Simulation summary

HfZrCN in P4/mmm, neutral B interstitial defect, supercell of 32 atoms; PBE; D(E) averaged from about 0.4 eV below to about 0.4 eV above EF 0.244 states/eV per atom
Janus SnSSe in P3m1, sheet, 2 layers; PBE+D3(BJ); average nearest-neighbor distance 2.639 Å; vertical height h between the lowest and highest atoms 8.996 Å; average layer-to-layer distance 5.919 Å